DFT results

Formula  Space group  Case  Theory  Result  experiment
rock-salt CaTe  No. 225  -  r²SCAN+rVV10  κL along a at 300 K (BTE, r2SCAN) 11.61 W m⁻¹ K⁻¹; κph(300 K) parallel to b from the Peierls–Boltzmann equation at the r²SCAN level 11.61 W m⁻¹ K⁻¹; lattice contribution to the c-axis thermal conductivity at 300 K from Boltzmann transport theory at the r2SCAN level 11.61 W m⁻¹ K⁻¹; phonon mean free path at which the normalized cumulative κL reaches 0.5 (BTE with r2SCAN, T = 300 K) 49.5 nm; Tr(κL)/3 of the isotopically pure material at 300 K (BTE, r2SCAN functional) 12.12 W m⁻¹ K⁻¹; Γ_4ph/Γ_total of heat-carrying phonons at 300 K (r2SCAN, BTE) 12.8 %  -
cubic Cd₆PdO₈  No. 225  (100)-oriented surface  r2SCAN meta-GGA  surface energy per unit area 0.9 J/m^2  -
MAX-phase Cr₂AlC  -  -  r2SCAN meta-GGA  ΔHf -0.1 eV/atom  -
tetragonal Ba₃CoO₅  No. 130  -  HSE06 hybrid DFT  calculated band gap Eg 2.2 eV  -
I-Cu₂WS₄  -  -  r²SCAN+D4  volume 21 Å³ per atom  -
YAsTe  Pnma  -  r2SCAN meta-GGA  shear modulus 46 GPa; Young's modulus E 112 GPa  -
triclinic ScTi₉N₉  No. 2  -  r2SCAN meta-GGA  mean interband contribution to Im ε between 800 and 2500 nm 53.6; mean absorption cross section per unit volume of a small sphere in water at wavelengths from 700 to 1350 nm 3.9 μm² per μm³; mean absorption cross section per unit volume of a small sphere in water at wavelengths from 400 to 700 nm 34.9 μm² per μm³  -
rhombohedral CaTeO₃  No. 148  -  r2SCAN meta-GGA  ΔHf -2.1 eV/atom  CaTeO3 (phase not stated): formation enthalpy = -1123 kJ/mol
monoclinic Li₂SnO₃  -  -  Meep, on r²SCAN with the gap of HSE06  flat-lens zone efficiency at λ = 365 nm 42.7 %  -
orthorhombic HfTi₃N₂  No. 38  -  Ziman's formula (on r²SCAN's electron-phonon coupling, with PBEsol's spin-orbit correction)  phonon-limited (1/ρ)(dρ/dT) at T = 300 K 0.439 % per K  -
WMo2O6  P21/c  (11-1) surface  r2SCAN meta-GGA  surface energy per unit area 1.8 J/m^2  -
tetragonal Mn₃Co₃Ga₂  No. 115  -  r2SCAN meta-GGA  incompressibility 144 GPa  -
monoclinic Cu₂HgSnTe₃S  No. 8  -  r²SCAN+rVV10  shear modulus 21 GPa; Young's modulus E 55 GPa  -
chalcopyrite-type BeSiP₂  -  -  r²SCAN+rVV10  density ρ 2.48 g/cm^3; energy above the convex hull of competing phases -153 meV atom⁻¹; cohesive energy per atom 4.40 eV/atom  -
Ag2MgSiTe4  I-42m  -  r²SCAN+rVV10  density ρ 5.25 g/cm^3; energy above the convex hull of competing phases 30 meV atom⁻¹; cohesive energy per atom 3.17 eV/atom  -
rhombohedral LiBa₂Zn  No. 160  -  Meep, on r²SCAN  wire grid polarizer contrast ratio at 365 nm 0.5 dB; WGP transmission T (λ = 365 nm) 33 %  -